Formula & Space group & System & experimental value & Functional & Ionization energy [eV] \\
\hline
Sr3Sn2O5S2 & I4/mmm & (001) surface & - & r2SCAN+rVV10 & 6.02 \\
(100)-oriented orthorhombic KZnGaAs$_2$ surface & Pnma & - & - & r2SCAN+rVV10 & 2.71 \\
(0001)-oriented rhombohedral YSbO$_3$ surface & R$\bar{3}$ & - & - & r²SCAN & 5.38 \\
(010)-oriented triclinic Ta$_2$SiTe$_4$ surface & P$\bar{1}$ & - & - & r2SCAN+rVV10 & 4.40 \\
CaGa2N2 & P63/mmc & (10-10) surface & - & r²SCAN & 2.62 \\
(102)-oriented tetragonal ZnGa$_2$TiN$_4$ surface & I$\bar{4}$2m & - & - & r²SCAN & 4.89 \\
(001)-oriented orthorhombic BaZnBr$_4$ surface & Pnna & - & - & r²SCAN & 7.38 \\
(011)-oriented monoclinic LiVO$_3$ surface & P2$_1$/c & - & - & r²SCAN & 8.50 \\
(001)-oriented monoclinic KNaCu$_6$S$_4$ surface & C2/m & - & - & r2SCAN+rVV10 & 2.87 \\
(101)-oriented tetragonal Cu$_2$AuPSe$_4$ surface & I$\bar{4}$2m & - & - & r²SCAN & 5.00 \\
(110)-oriented orthorhombic Li$_2$MgCrRe$_2$B$_6$P$_{12}$ surface & Cmc2$_1$ & spin-paired calculation & - & r²SCAN & 5.12 \\
Li3AuZnAlAs3 & C2221 & (310) surface & - & r²SCAN & 4.22 \\
(31$\bar{2}$)-oriented monoclinic NaCa$_2$Y$_2$AsS$_4$ surface & C2/m & - & - & r2SCAN+rVV10 & 4.20 \\
Ca2MgTe3 & P-3m1 & (01-12) surface & - & r2SCAN+rVV10 & 4.92 \\
BeIn6As4Se4 & P-42m & (001) surface & - & r2SCAN+rVV10 & 5.46 \\
(102)-oriented tetragonal MgHgCd$_2$Se$_4$ surface & I$\bar{4}$2m & - & - & r2SCAN+rVV10 & 6.00 \\
(001)-oriented tetragonal Tl$_2$SrTe$_2$ surface & P4/nmm & - & - & r2SCAN+rVV10 & 3.96 \\
(0001)-oriented rhombohedral CaAgI$_3$ surface & R$\bar{3}$ & - & - & r²SCAN & 6.60 \\
(11$\bar{2}$4)-oriented hexagonal KF surface & P6$_3$/mmc & - & KF (Fm-3m): ionisation energy = 10.44 eV (photoelectric threshold) & r²SCAN & 6.21 \\
(100)-oriented cristobalite-type BAsO$_4$ surface & I$\bar{4}$ & - & - & r²SCAN & 9.03 \\
(11$\bar{2}$0)-oriented 4H-GaP surface & - & - & GaP (F-43m): ionisation energy = 5.83 eV (photothreshold) & r²SCAN & 5.64 \\
Mg3As2 & Ia-3 & (111) surface & - & r2SCAN+rVV10 & 4.51 \\
(001)-oriented orthorhombic CaCd$_2$(O$_2$)$_3$ surface & Pbca & - & - & r²SCAN & 4.57 \\
(210)-oriented orthorhombic GdTiNbO$_6$ surface & Pna2$_1$ & - & - & r²SCAN & 6.14 \\